[HISS+SOC] monoclinic rubidium tin zinc telluride (Rb2SnZn2Te4) (space group #12), (010) surface plane, slab thickness = 4.4 Å: electron affinity = 2.66 eV
[HISS+SOC] Sb2SSeI2 (space group Pm), sheet, 1 layer (remark: doubtful): electron affinity = 4.57 eV
[rev-vdW-DF2] monoclinic W2S3Se (space group #11), two-dimensional structure, 1-layer (remark: doubtful): electron affinity = 4.14 eV
[vdW-DF] orthorhombic barium magnesium oxide (BaMgO2) (space group #62), (001) surface plane, slab thickness = 6.0 Å: electron affinity = 1.66 eV
[BEEF-vdW] orthorhombic Hg4CdS2Se3(100) (space group #44), slab thickness = 4.3 Å: electron affinity = 4.56 eV
[HLE17] orthorhombic titanium trisulphide (TiS3) (space group #63), two-dimensional structure, 3L: electron affinity = 6.29 eV
[r2SCAN+rVV10] monoclinic Ge2Bi2Se5(010) (space group #8), slab thickness = 5.7 Å: electron affinity = 3.47 eV
[WC] calcium lead bromide (CaPb2Br6), neutral V_Pb in a sheet, cell size N_atoms = 27: electron affinity = 6.35 eV